[r²SCAN+rVV10] amorphous Ta2O5 with a surface OH density of 4.7 nm⁻², surface O atom (bonded to Ta, and to Zr of the adsorbate; 0.4 Å below the adsorbate-free surface's top heavy atom) beside the adsorbed product of the step O-H* + ZrCp(NMe2)3 → O-Zr(C5H5)(NMe2)2* + HNMe2, coverage = 0.79/nm2 (remark: one small patch, and a learned potential made the glass; the surface is metastable, as it has a lower form; the product may have lower forms): oxygen–tantalum bond length = 1.83 angstrom, oxygen–zirconium bond distance to the adsorbate = 2.07 angstrom